Calculated properties

Formula; Symmetry; Case; Functional; Remark; Result
MoReSe4; -; ultrathin sheet, uniaxially strained by +1% along a shortest lattice vector; PET-OMat-S (machine-learned potential); -; "strain energy 0.488 meV atom⁻¹; σ_2D (uniaxial, tensile positive) 0.539 N/m"
AlIrRh; Fmmm, No. 69; -; OFR2; -; electronic density of states near the Fermi level (within about 0.2 eV) 0.574 states/eV per atom
FeO4Se; Cmcm, No. 63; -; HISS; "not the ground state; doubtful: it relaxed to a cell whose proportions differ from the given one's by over 8%"; net magnetic moment μ 0.67 μB per atom
HfPd7; Fm-3m, No. 225; at a pressure of 3 GPa; PBEsol; -; volume 14.8 Å³/atom